Simulation summary

Compound, Space group, System, measured, Method, Result
Mg₂Hg₄SeS₅, "P1, #1", -, -, hybrid DFT (HSE06), calculated band gap 1.35 eV
Y₃ScIn₄, "P4/mmm, #123", "(110)-oriented surface, 10.3-Å-thick slab", -, DFT-PBEsol, specific surface energy 1.04 J/m2
Ir₃Ni₄, "I4/mmm, #139", "ruthenium at the iridium position (Ru_{Ir}) (next to 8 Ir and 4 Ni), 1-in-15 replacement", -, DFT (r2SCAN), a 2.667 Å; c lattice constant 23.89 Å; average bond length at the dopant site (12 nearest neighbors) 2.627 Å; ΔV_atom/V_atom -0.153 %
KPF₆, "R3̄, #148", "(112̄0)-oriented surface, 7.3-Å-thick slab", -, HSE12s, calculated band gap 10.42 eV
Ba3Al5, P63/mmc, "Ga substituting for Al (3-fold site), 1 in 20", -, HSE03, electronic density of states near the Fermi level (within about 0.4 eV) 0.391 states/eV per atom
MoPt₃Ni₃, "P6₃/m, #176", "(0001)-oriented surface, 6.4-Å-thick slab", -, vdW-DF2, E_vac − E_F 5.60 eV
Hf₃Zr₂CN₄, "I4/mmm, #139", -, -, PET-OMAD-S (machine-learned potential), volume 11.7 Å3/atom
AgCuS, "Pnma, #62", "(100)-oriented surface, 15.9-Å-thick slab", -, DFT-PBEsol, electron affinity χ 3.21 eV
SnGeSi7C3, Cm, -, -, DFT (r2SCAN), D_calc 3.735 g/cm^3; mean NN distance 2.053 Å; a 13.49 Å; lattice parameter b 3.440 Å; c lattice constant 8.400 Å; lattice angle β of the conventional cell 104.7 deg
GaAl₃As₃Sb, "P3m1, #156", "(112̄0)-oriented surface, 4.1-Å-thick slab", -, hybrid DFT (HSE06), calculated band gap 2.45 eV
Ir₃PtAl₄, "P4/mmm, #123", "neutral aluminum-on-platinum antisite defect (Al_{Pt}), 32-atom cell, chemical potentials of the pure elements", -, MACE-MPA-0 (machine-learned potential), defect formation energy 1.95 eV
Nb₂TiSiC₄, "P3m1, #156", "bismuth at the niobium position (Bi_{Nb}) (site 2 of 2), 1-in-8 replacement", -, DFT-PBEsol, electronic density of states near the Fermi level (within about 0.4 eV) 0.404 states/eV per atom
WPd2, Immm, -, -, DFT (r2SCAN), volume 14.8 Å3/atom
NiAlP, "F4̄3m, #216", "(110)-oriented surface, 11.5-Å-thick slab", -, DFT-PBEsol, E_vac − E_F 4.48 eV
Hf₂CN, "P4/nmm, #129", "(100)-oriented surface, 9.7-Å-thick slab", -, MS1, E_vac − E_F 3.09 eV
Zn6S3Se2Te, P3m1, "neutral Te-on-Zn antisite (site 4 of 6), 36-atom cell, from the pure elements", -, DFT (r2SCAN), defect formation energy 3.95 eV
SnSiO₄, "Cmmm, #65", -, -, hybrid DFT (HSE06), calculated largest energy gap near the Fermi level 4.250 eV; calculated occupied-unoccupied gap 4.250 eV
Mg₃CdZn₂Se₆, "Cm, #8", "neutral missing selenium atom (v_{Se}) (site 6 of 6), 36-atom cell, chemical potentials of the pure elements", -, PET-OMat-S (machine-learned potential), defect formation energy 3.73 eV
Y₃Pt₂Ni, "P2₁/m, #11", "(100)-oriented surface, 10.9-Å-thick slab", -, hybrid DFT (HSE06), electronic density of states near the Fermi level (within about 0.2 eV) 0.547 states/eV per atom
InTeI, C2/m, "neutral In vacancy, 36-atom cell", -, rVV10, total magnetic moment per cell 1 μB; largest single-site spin moment (m_max) 0.339 μB
Ti₃S, "Cmcm, #63", "(110)-oriented surface, 9.4-Å-thick slab", "bulk Ti3S (phase not stated): band gap = 0 eV (metallic, no gap)", TM, calculated band gap 0.00 eV
TiO, P-62m, -, -, r2SCAN+rVV10, electronic density of states near the Fermi level (within about 0.4 eV) 0.173 states/eV per atom
TaRuCu₂, "I4/mmm, #139", "molybdenum at the ruthenium position (Mo_{Ru}), 1-in-9 replacement", -, OFR2, electronic density of states near the Fermi level (within about 0.4 eV) 0.436 states/eV per atom
Pb4Zn3SnSe4Te4, C2/m, -, -, DFT-PBEsol, volume 26.7 Å3/atom